First-principles data

* Sm3GaO6 (Cmc21), element: O, site: O4: the Bethe-Salpeter equation for an X-ray absorption spectrum (on r²SCAN's bands) (remark: at one of O's 4 sites) O K-edge XANES first-peak cross section (BSE) 1.98 Mb
* tetragonal Sc₂Ti₂N₃ (I4/mmm, tetragonal): DFT-r2SCAN density ρ 4.54 g cm⁻³, E_compound − E_competing phases 149 meV/atom, cohesive energy (E_coh) 6.26 eV/atom, DOS at EF 0.48 per eV per atom
* trigonal La₂O₂Te(011̄1) slab (P3̄m1, trigonal): r²SCAN+rVV10 E_vac − E_VBM 4.09 eV
* orthorhombic Pt₅ZnGa₂ (Cmmm, orthorhombic): r²SCAN, with independent particles extinction coefficient κ of the film at a wavelength of 365 nm 2.74, refractive index n of the film at 365 nm 2.13
* hexagonal ErMgTl(303̄1) slab (P6̄2m, hexagonal): DFT-r2SCAN surface energy per unit area 1.17 J m⁻²
* tetragonal KNaO (P4/nmm, tetragonal): DFT-r2SCAN average volume per atom 16.1 Å³/atom
* cubic Mo₃Sb₇ (Im3̄m, cubic): r²SCAN, for the best-conducting or the mean polarisation (remark: above a zero of ε1 at 0.78 eV that is too damped to count) lowest plasmon energy ħω_p (highest-conductivity or averaged polarization) 19.82 eV
* rhombohedral HoTi₆Sn₄ (R3̄m, rhombohedral): r²SCAN+rVV10 (remark: 4f moments left out) maximum magnetic moment on an individual atom 0.85 μB, saturation magnetization 0.34 T, modulus of the electron spin polarization P(EF) 44 %, energy by which FM order is favored over the best competing order 4 meV per magnetic atom
* orthorhombic YHf₂N₂ (Immm, orthorhombic): DFT-r2SCAN calculated E_gap 0.00 eV
* orthorhombic Cu₂CdSnTe₂S₂ (Fmm2, orthorhombic): r²SCAN+rVV10 E_form -0.34 eV/atom
* monoclinic Ga₂Se₅ (C2/m, monoclinic): DFT-r2SCAN calculated Kane energy parameter of the lowest vertical band-to-band transition 0.53 eV
* trigonal LaBiMn₄O₁₂ (P3̄1m, trigonal), temperature: 300: Boltzmann equation in the hybrid HSE06 average fractional linewidth Γ/ω at T = 300 K from the HSE06 phonon BTE 0.87 %, proportion of lattice thermal conductivity due to interband phonon tunnelling at 300 K (Boltzmann transport, HSE06) 3.83 %
* orthorhombic YCoGa₂ (Cmcm, orthorhombic): DFT-r2SCAN maximum magnetic moment on an individual atom 0.99 μB, saturation magnetization 0.00 T, modulus of the electron spin polarization P(EF) 0.00 %, energy by which FM order is favored over the best competing order -16 meV per magnetic atom
* MgGeTeO6 (P-31c): DFT-r2SCAN lattice thermal conductivity along the most conductive direction at 300 K (BTE, r2SCAN) 14.61 W/mK, r2SCAN gain in phonon thermal conductivity at 300 K with all elements monoisotopic 3.41 %
* monoclinic Ba₂ZnSi₂O₇ (C2/c, monoclinic): DFT-r2SCAN E_form -3.00 eV/atom
* trigonal InAl₂F₉(101̄0) slab (P321, trigonal): DFT-r2SCAN E_vac − E_VBM 10.18 eV
* tetragonal Mo₂Si (I4/mcm, tetragonal): DFT-r2SCAN E_form -0.32 eV/atom
* monoclinic HfVO₄ (P2/c, monoclinic): r²SCAN+U, quasi-harmonic to first order orientation-averaged CLTE at 300 K calculated with r²SCAN+U 6.5 10⁻⁶/K, mean linear thermal expansion coefficient from 300 to 1000 K calculated with r2SCAN+U 7.8 10⁻⁶/K, mean Grüneisen coefficient at 300 K using Hubbard-corrected r2SCAN 1.55, (∂p/∂T)_V (300 K, r2SCAN+U) 4.58 MPa/K
* monoclinic MgBe₂Te₃ (Cc, monoclinic): Boltzmann equation in r²SCAN off-diagonal share of the lattice thermal conductivity at 300 K from r2SCAN Boltzmann transport 1.00 %, ratio of κL in the most conductive direction to that in the least conductive at 300 K (Boltzmann transport, r²SCAN) 1.08, lattice contribution to the thermal conductivity along the least conducting axis at 300 K, calculated by solving the BTE with the r²SCAN functional 14.65 W/mK, mode-averaged phonon linewidth normalized by frequency at 300 K with the r2SCAN meta-GGA 0.6 %, average κL (r2SCAN, 300 K) 15.3 W/mK
* monoclinic La₂Zr₃Si₄(201̄) slab (P2₁/c, monoclinic): DFT-r2SCAN surface energy per unit area 1.42 J m⁻²
* Rb3SeS2 (P-62m): phonons at Γ and the response to a field (r²SCAN+rVV10) static dielectric constant used in AMSET 5.4, effective polar optical phonon energy 18 meV
* tetragonal Ti₄TaC₄ (I4/m, tetragonal): DFT-r2SCAN spread of SC gap Δ(k) over the FS, r2SCAN 61 %, clean-limit coherence length (r2SCAN) 232 nm, London magnetic penetration depth of the defect-free crystal from r2SCAN 64 nm, λ⟨ω²⟩ (r2SCAN) 1126 meV², logarithmic moment ω_log of the Eliashberg spectral function at the r2SCAN level 32.3 meV
* Zr2InC MAX phase (P63/mmc), (20-21) surface: DFT-r2SCAN surface energy per unit area 1.84 J m⁻²
* trigonal K₂HfF₆ (P3̄m1, trigonal): r²SCAN0, of the electrons alone, at long wavelengths birefringence 0.010, refractive index n 1.415 [expt.: K2HfF6 (C2/c): refractive index = 1.461 (at 589 nm, middle principal value)]